First-principles data

Compound & Space group & Functional & Remark & Largest spin moment on one atom [μB] \\
\hline
Sr2LaRuO6 & R-3 & PBE & not the ground state & 2.001 \\